Simulation summary

Task: estimate the MACE-MPA-0 (machine-learned potential) result for ReTiCa₂O₆ (Fm3̄m).
Answer: ΔEf -2.7 eV atom⁻¹

When PtSn (P63/mmc) is measured, the formation enthalpy is -117 kJ/mol (NiAs type, 298 K).
Q: What does PBE give for NiAs-type PtSn (P63/mmc) (remark: doubtful: it includes the strain energy of another functional's geometry)?
A: The ΔEf is -0.6 eV atom⁻¹.

Task: estimate the MACE-MPA-0 (machine-learned potential) result for WVCN (Pmm2).
Answer: ΔEf -0.4 eV atom⁻¹

Task: estimate the PET-OMat-S (machine-learned potential) result for HfWV2Si4 (Pm).
Answer: ΔEf -0.4 eV atom⁻¹

Task: estimate the BLYP result for ordered Hf₀.₂Ti₀.₈N (R3̄m) (remark: doubtful: it includes the strain energy of another functional's geometry).
Answer: ΔEf -1.9 eV atom⁻¹

Task: estimate the PBE result for Ga₁₆Ni₃Tm₄ (P4/mmm).
Answer: ΔEf -0.5 eV atom⁻¹

Q: What does r²SCAN give for Na2MnCl4 (Pbam) (spins ferromagnetic) (remark: doubtful: it includes the strain energy of another functional's geometry)?
A: The ΔEf is -1.9 eV atom⁻¹.

Q: What does rev-vdW-DF2 give for ordered SnSe₀.₂Te₀.₈ (I4/mmm)?
A: The ΔEf is -0.4 eV atom⁻¹.

Q: What does PET-MAD-S 1.6 (machine-learned potential) give for PdHf₂ (I4/mmm)?
A: The ΔEf is -0.5 eV atom⁻¹.

Task: estimate the LDA result for HfWO4 (I-4m2).
Answer: ΔEf -2.9 eV atom⁻¹

Task: estimate the PBE result for TiNb₄N₅ (I4/mmm).
Answer: ΔEf -1.1 eV atom⁻¹

When Mn3Si (Fm-3m) is measured, the formation enthalpy is -25.6 kcal/mol (298 K).
Task: estimate the PBE result for trimanganese silicide (Mn₃Si) (Pm3̄m).
Answer: ΔEf -0.2 eV atom⁻¹

Task: estimate the MS2 result for Fe₂LaCeGe₂ (P4mm) (remark: doubtful: it includes the strain energy of another functional's geometry).
Answer: ΔEf -0.5 eV atom⁻¹

Task: estimate the PET-OMat-S (machine-learned potential) result for YSc2B3N6 (C2).
Answer: ΔEf -1.1 eV atom⁻¹

Task: estimate the SCAN result for Na₆GeSe (P6̄m2) (remark: doubtful: it includes the strain energy of another functional's geometry).
Answer: ΔEf -0.4 eV atom⁻¹

Task: estimate the r²SCAN+rVV10 result for NbMoS2Se2 (P3m1) (remark: doubtful: it includes the strain energy of another functional's geometry).
Answer: ΔEf -1.0 eV atom⁻¹

Task: estimate the PBE result for Be8MnZn4 (I4/mmm).
Answer: ΔEf 0.1 eV atom⁻¹

Task: estimate the PBE result for ordered Sc₀.₄In₀.₂Ga₀.₄N (R3̄m).
Answer: ΔEf -0.7 eV atom⁻¹

Q: What does PBEsol give for PbBi₂Ca (P4/mmm)?
A: The ΔEf is -0.4 eV atom⁻¹.

Q: What does MS2 give for YNi2Al3 (P6/mmm) (remark: doubtful: it includes the strain energy of another functional's geometry)?
A: The ΔEf is -0.6 eV atom⁻¹.

Q: What does LDA give for Sn₄Ni₃Co (P2/m) (remark: doubtful: it includes the strain energy of another functional's geometry)?
A: The ΔEf is -0.3 eV atom⁻¹.

Q: What does r²SCAN give for TeMoO₆ (P4/mbm)?
A: The ΔEf is -1.5 eV atom⁻¹.

Q: What does r²SCAN give for ordered Hf₀.₅Zr₀.₅SiO₄ (P2)?
A: The ΔEf is -3.2 eV atom⁻¹.

Q: What does PET-OMat-S (machine-learned potential) give for MoV₂N₃ (Immm)?
A: The ΔEf is -0.8 eV atom⁻¹.